[PBE] Li₃PS₂Se₂ [Fmm2], -4.5% [001] uniaxial strain, lateral dimensions fixed: reciprocal of the direction-averaged inverse hole effective mass = 0.915 mₑ, energy relative to the unstrained structure = 2.821 meV atom⁻¹, uniaxial normal stress (compression negative) = -0.936 GPa
[PBEsol] Mg₃O₈Zn₅ [Cm]: reciprocal of the direction-averaged inverse hole effective mass = 0.707 mₑ
[r2SCAN+rVV10] BaHfO₇Ti₂ [Imma], pressure: 16 GPa: reciprocal of the direction-averaged inverse hole effective mass = 0.748 mₑ
[PBE] Pb₃S₃Se₂Zn₂ [R3m] (remark: doubtful: the gap is so narrow that the bands may be inverted): reciprocal of the direction-averaged inverse hole effective mass = 0.504 mₑ
[r2SCAN] Cd3ZnCl8, sheet: reciprocal of the direction-averaged inverse hole effective mass = 1.039 mₑ
[PBE] MoTe₄W [P6̄m2] (remark: doubtful): reciprocal of the direction-averaged inverse hole effective mass = 0.541 mₑ
[PBE+D3(BJ)] MgTe₃Zn₂ [P6₃mc]: reciprocal of the direction-averaged inverse hole effective mass = 0.277 mₑ
[PBE] AlNbO₄ (aluminum niobate) [P4̄m2] (remark: doubtful): reciprocal of the direction-averaged inverse hole effective mass = 1.070 mₑ